{"compound": "(1 0 0) Sr₂Fe₂OSe₂F₂ surface", "space_group": "I4/mmm", "system": "8.0 Å thin film", "method": "DFT-PBEsol", "mean distance to the nearest neighbour [Å]": 2.286, "distance between the film's outermost nuclei [Å]": 6.530, "shortest distance between two atoms [Å]": 1.915}
{"compound": "(1 0 0) Ba₃SnCl₂ surface", "space_group": "Immm", "system": "9.5 Å thin film", "method": "DFT-r2SCAN", "mean distance to the nearest neighbour [Å]": 3.164, "distance between the film's outermost nuclei [Å]": 7.497, "shortest distance between two atoms [Å]": 3.088}
{"compound": "SrCuZnGe₂", "system": "(100)-oriented slab, around 9 Å in thickness, indices relative to the ordered structure's axes, outermost Zn exchanged for In", "method": "DFT-PBEsol", "mean distance to the nearest neighbour [Å]": 2.625, "height between the outermost atoms [Å]": 7.299, "distance from a replaced site to the nearest atom of the rest of the film [Å]": 2.725}
{"compound": "Pd₂Au₃In₂", "system": "(100)-oriented slab, around 9 Å in thickness, indices relative to the ordered structure's axes, outermost Pd exchanged for Ag", "method": "DFT-PBEsol", "mean distance to the nearest neighbour [Å]": 2.776, "height between the outermost atoms [Å]": 7.873, "distance from a replaced site to the nearest atom of the rest of the film [Å]": 2.776}
{"compound": "(1 0 0) ordered In₀.₈Ga₀.₂As surface", "space_group": "I4̄", "system": "4.7 Å thin film", "method": "DFT-r2SCAN", "mean distance to the nearest neighbour [Å]": 2.587, "distance between the film's outermost nuclei [Å]": 4.052, "shortest distance between two atoms [Å]": 2.403}
{"compound": "W2Mo9", "space_group": "C2/m", "system": "(001) surface, 10.9 Å film", "method": "DFT-r2SCAN", "mean distance to the nearest neighbour [Å]": 2.643, "distance between the film's outermost nuclei [Å]": 9.602, "shortest distance between two atoms [Å]": 2.570}
{"compound": "InAl2As2Sb", "space_group": "I-4m2", "system": "(100) surface, 4.2 Å film", "method": "DFT-HSE06", "mean distance to the nearest neighbour [Å]": 2.487, "distance between the film's outermost nuclei [Å]": 3.451, "shortest distance between two atoms [Å]": 2.395}
{"compound": "(0 0 1) Y₂ZrAs₃ surface", "space_group": "I4/mmm", "system": "16.8 Å thin film", "method": "DFT-r2SCAN", "mean distance to the nearest neighbour [Å]": 2.782, "distance between the film's outermost nuclei [Å]": 14.23, "shortest distance between two atoms [Å]": 2.746}